First-principles data

compound	symmetry	method	states at the Fermi level per eV per atom of its element (Rh 4d)	states at the Fermi level per eV per atom of its element (Ir 5d)	states at the Fermi level per eV per atom of its element (Pt 5d)
rhombohedral Rh2IrPt	R-3m, #166	DFT (r2SCAN)	1.30	1.08	0.98